{"formula": "N2H4 adsorbate on the Rh(111) slab with a pre-existing adlayer of 1.3 Cp rings/nm²", "case": "1.57 nm² cell", "xc": "RPBE//rev-vdW-DF2", "remark": "the same calculation in rev-vdW-DF2 missed its lab check on clean surfaces", "adsorption energy (negative values indicate binding) [eV]": -0.32}
{"formula": "SiH2I2 adsorbed on a silicon-terminated NiSi2(111) slab precovered with 7.8 chlorine atoms per nm²", "case": "1.15 nm² cell", "xc": "r2SCAN+rVV10//rev-vdW-DF2", "remark": "the same calculation in rev-vdW-DF2 missed its lab check on clean surfaces", "adsorption energy (negative values indicate binding) [eV]": -0.35, "change in adsorption energy relative to the clean surface (positive = weaker binding) [eV]": 0.19}
{"formula": "SiH3CH3 adsorbed on the silicon-terminated (112) face of tetragonal WSi2 already carrying 14.5 silicon adatoms per square nanometer", "case": "1.24 nm² cell", "xc": "rev-vdW-DF2", "remark": "this method missed its lab check on clean surfaces; the surface itself rearranges; the layer rearranges into a lower form than its reference; an adsorbed state may be short-lived; the search may have missed a lower arrangement of the layer", "adsorption energy (negative values indicate binding) [eV]": -0.56, "change in adsorption energy relative to the clean surface (positive = weaker binding) [eV]": -0.24}
{"formula": "Ir(C2H4)2(acetylacetonate) adsorbed on the Ir(211) surface pre-covered by 4.4 Al atoms per nm²", "case": "1.82 nm² cell, acac: acetylacetonate", "xc": "r2SCAN+rVV10//rev-vdW-DF2", "remark": "the same calculation in rev-vdW-DF2 missed its lab check on clean surfaces; an adsorbed state may be short-lived", "adsorption energy (negative values indicate binding) [eV]": -4.26}
{"formula": "Ta(NtBu)(NEt2)3 adsorbed on chlorinated monoclinic HfO2(-111), with 2.3 terminal Cl and 6.9 bridging Cl per nm²", "case": "coverage 0.57 per nm², intact", "xc": "r2SCAN+rVV10", "remark": "not checked against measurements", "E_ads (negative for stable adsorption) [eV]": -0.98}
{"formula": "Cu(P(CH3)3)(acac) adsorbed on Al-terminated θ-CuAl2(001) precovered with 8.2 O per nm²", "case": "1.83 nm² cell, acac: acetylacetonate", "xc": "RPBE//rev-vdW-DF2", "remark": "the same calculation in rev-vdW-DF2 missed its lab check on clean surfaces; the surface itself rearranges; the layer rearranges into a lower form than its reference; it may split as it lands; the search may have missed a lower arrangement of the layer", "adsorption energy (negative values indicate binding) [eV]": -1.14}
{"formula": "atomic I adsorbed on Ru(0001) precovered with 1.9 (Cp) per nm²", "case": "1.59 nm² cell", "xc": "RPBE//rev-vdW-DF2", "remark": "the same calculation in rev-vdW-DF2 missed its lab check on clean surfaces", "adsorption energy (negative values indicate binding) [eV]": -2.78}
{"formula": "SiH2I2 adsorbed on a silicon-terminated TaSi2(10-12) slab precovered with 7.9 bromine atoms per nm²", "case": "1.53 nm² cell", "xc": "optB88-vdW//rev-vdW-DF2", "remark": "the same calculation in rev-vdW-DF2 missed its lab check on clean surfaces; the surface itself rearranges; an adsorbed state may be short-lived; it may split as it lands; the layer has a lower arrangement that the search missed; may include a further rebuilding of the surface", "adsorption energy (negative values indicate binding) [eV]": -0.58}